Simulation summary

According to EAM (force field), the (101) surface of L10 NiFe [P4/mmm] (12.1 Å film) has a surface energy of 1.76 J/m².
At the GGA-PBEsol level, the (10-10) surface plane of Li5Bi [R32] (d_slab = 7.6 Å) (remark: doubtful: it includes the strain energy of another functional's geometry) shows a surface energy of 0.50 J/m².
At the r²SCAN level, the (110) surface plane of bcc lithium metal (d_slab = 9.7 Å) shows a surface energy of 0.50 J/m².
According to PET-OMAD-S (machine-learned potential), the (010) surface of Ga3AlP3As [Cm] (9.8 Å film) has a surface energy of 0.84 J/m².
According to EAM (force field), the (110) surface plane of CoPt3Ni2 [P4/mmm] (d_slab = 3.8 Å) has a surface energy of 2.60 J/m².
At the GGA-PBE level, the (11-20) surface plane of δ′-niobium mononitride (d_slab = 6.0 Å) shows a surface energy of 2.50 J/m².
According to PET-OMat-S (machine-learned potential), the (010) surface of NbW3 [Cmmm] (4.5 Å film) has a surface energy of 2.85 J/m².
According to GGA-PBE, the (10-10) surface plane of InAl2 [P-3m1] (d_slab = 8.0 Å) has a surface energy of 0.48 J/m².
At the SevenNet-l3i5 (machine-learned potential) level, the (11-20) surface plane of Ga2AlP2As [P3m1] (d_slab = 3.9 Å) shows a surface energy of 0.59 J/m².
According to SevenNet-l3i5+D3(BJ) (machine-learned potential), the (101) surface plane of Hf2N2O [I4/mmm] (d_slab = 3.7 Å) has a surface energy of 0.99 J/m².
According to GGA-PBE, the (100) surface plane of TiGeSi [C2/c] (d_slab = 10.6 Å) (remark: doubtful: it includes the strain energy of another functional's geometry) has a surface energy of 1.57 J/m².
At the r²SCAN level, the (11-20) surface plane of Si5CGe4 [R3m] (d_slab = 5.6 Å) (remark: doubtful: it includes the strain energy of another functional's geometry) shows a surface energy of 0.96 J/m².
At the GGA-PBE level, the (100) surface plane of ordered ZnS0.4Se0.6 [I-4m2] (d_slab = 8.0 Å) shows a surface energy of 0.33 J/m².
According to GGA-PBEsol, the (010) surface plane of TaAsP [C2/m] (d_slab = 5.0 Å) has a surface energy of 2.08 J/m².
According to DFT-LDA, the (110) surface of KNaAu2 [P4/mmm] (10.7 Å film) (remark: doubtful: it includes the strain energy of another functional's geometry) has a surface energy of 0.30 J/m².
According to PET-MAD-S 1.6 (machine-learned potential), the (0001) surface plane of β-germanium(IV) nitride (d_slab = 4.7 Å) has a surface energy of 2.32 J/m².
At the PET-OMAD-S+D3(BJ) (machine-learned potential) level, the (11-20) surface plane of Al2NP [P3m1] (d_slab = 6.9 Å) shows a surface energy of 0.84 J/m².
At the PET-OMAD-S (machine-learned potential) level, the (010) surface plane of Al6AsP2Sb3 [Cm] (d_slab = 18.6 Å) shows a surface energy of 0.61 J/m².
At the r²SCAN level, the (010) surface plane of ordered Cd0.5Zn0.5O [Cm] (d_slab = 5.1 Å) shows a surface energy of 1.00 J/m².
According to GGA-PBE, the (11-20) surface plane of GaBSb2 [R3m] (d_slab = 8.1 Å) has a surface energy of 0.38 J/m².
At the EAM (force field) level, the (110) surface plane of L1₀-ordered AuAg (d_slab = 6.2 Å) shows a surface energy of 1.03 J/m².
At the AM05 level, the (010) surface of ZrPtSi [Pnma] (5.9 Å film) (remark: doubtful: it includes the strain energy of another functional's geometry) shows a surface energy of 2.60 J/m².
According to GGA-PBE, the (010) surface plane of FeB-type hafnium monosilicide (d_slab = 5.6 Å) has a surface energy of 1.84 J/m².
According to rigid-ion Morse (force field), the (11-20) surface of alpha-LiAlO2 [R-3m] (4.2 Å film) has a surface energy of 2.70 J/m².